First-principles data

Be-Hf codoped zincblende AlN with 8.33% and 8.33% of the cations replaced, respectively, fully relaxed, single Al40Be4Hf4N48 SQS by HSE06 on r²SCAN+rVV10 geometries (remark: not checked against measurements) -> ΔE_VBM with respect to the wurtzite phase (aligned at anion sites) -0.05 eV, shift of the conduction band minimum from its wurtzite-phase value, referenced to the anions -0.39 eV
cubic zinc blende AlN with P replacing 4.17% of the anions, unstrained Al48P2N46 supercell by HSE06 on r²SCAN+rVV10 geometries (remark: not checked against measurements) -> ΔE_VBM with respect to the wurtzite phase (aligned at anion sites) -0.11 eV, shift of the conduction band minimum from its wurtzite-phase value, referenced to the anions -1.56 eV
layered hexagonal (held flat) Al0.67Sc0.33N with Ca on 2.08% of the cation sites and Ti on 2.08% of the cation sites, stress-free, one quasi-random Al30Sc16TiCaN48 cell by HSE06 on r²SCAN+rVV10 geometries (remark: not checked against measurements) -> ΔE_VBM with respect to the wurtzite phase (aligned at anion sites) 1.23 eV, shift of the conduction band minimum from its wurtzite-phase value, referenced to the anions -0.40 eV
zinc-blende Al0.75Sc0.25N co-doped with 2.08% Be on the cation sublattice and 2.08% O on the anion sublattice, fully relaxed, single Al35Sc12BeN47O SQS by HSE06 on r²SCAN+rVV10 geometries (remark: not checked against measurements) -> ΔE_VBM with respect to the wurtzite phase (aligned at anion sites) -0.12 eV, shift of the conduction band minimum from its wurtzite-phase value, referenced to the anions -0.84 eV